crystal	symmetry	system	theory	remark	result
tetragonal PbTiO3	P4mm	Co on Pb's site, in the growth that favours it most, with chemical potentials relative to the elements of 0 eV for Co and -0.26 eV for Pb	r²SCAN with HSE06 band edges	not checked against measurements	formation energy at the VBM for charge state +1 -0.27 eV; formation energy at the VBM for charge state 0 1.01 eV; formation energy at the VBM for charge state -1 3.37 eV; formation energy (E<sub>F</sub> = E<sub>g</sub>/2) 1.01 eV
nitrogen substituting for oxygen in amorphous indium gallium zinc oxide (In:Ga:Zn = 1:1:2)	-	charge +1, as N bonded to an O, with O bonded to Zn at 1.91 Å, In at 2.31 Å, and N bonded to Ga at 1.90 Å, Zn at 2.00 Å, Zn at 2.10 Å	r²SCAN	a learned potential made the glass; the holes would rather be in the valence band	O–N bond length 1.521 Å; highest harmonic vibrational frequency of the defect atoms (host fixed) 781 cm⁻¹; net atomic charge of that O from Bader analysis -0.86 e; net atomic charge of that N from Bader analysis -0.91 e